formula  case  method  remark  length of the shortest oxygen–titanium bond [Å]  d_max(O–Ti) [Å]  r(O_surf–C_ads) [Å]
TiN(111) with a complete O monolayer at the would-be N positions and 1/3 ML of H bound to O  surface O atom (bonded to 3 Ti, and to C of the adsorbate; 0.1 Å above the adsorbate-free surface's top heavy atom) beside intact adsorbed CF2, adsorption density 1.08 nm⁻²  r²SCAN+rVV10  an idealized termination; at best metastable, as a reacted form is lower  2.09  2.18  1.38